## Pd7Cu4Ga (P-3m1, No. 164)
r²SCAN results
imaginary part of the interband dielectric function at 0.5 eV: 76
imaginary part of the interband dielectric function at 0.75 eV: 45
imaginary part of the interband dielectric function at 1 eV: 35
imaginary part of the interband dielectric function at 1.25 eV: 29
imaginary part of the interband dielectric function at 1.5 eV: 25
imaginary part of the interband dielectric function at 2 eV: 16